Calculated properties

crystal  space group  system  method  result
BN  P-6m2  +1.6% biaxial strain in the (0001) plane, other dimensions held  rev-vdW-DF2  total energy per atom referenced to zero strain 14.50 meV per atom; average of the two in-plane principal stresses (tension taken as positive) 16.14 GPa
Ge5C3  P-43m  -  DFT (LDA)  V/N 14.3 Å^3/atom
LiAgIn2Se4  I-4  -  PET-OMat-S (machine-learned potential)  V/N 28.0 Å^3/atom
monoclinic NbMo3S7Se  Pm  (001) in-plane biaxial strain of +1.5%  r²SCAN+rVV10  calculated Eg 0.00 eV
Zr2GeSiO8  P-4m2  +3% biaxial strain in the (100) plane, other dimensions held  DFT (LDA)  conduction-band effective mass 1.05 m_0
orthorhombic FeRhPtAl  Pmmm  -  PET-OMat-S (machine-learned potential)  V/N 14.0 Å^3/atom
monoclinic Co3Fe  C2/m  -  DFT-PBEsol  ΔEf 0.03 eV atom⁻¹
CdI2-type HfS2  -  (0001) in-plane biaxial strain of +0.8%  PBE+D3(BJ)  total energy per atom referenced to zero strain 1.329 meV per atom; average of the two in-plane principal stresses (tension taken as positive) 1.328 GPa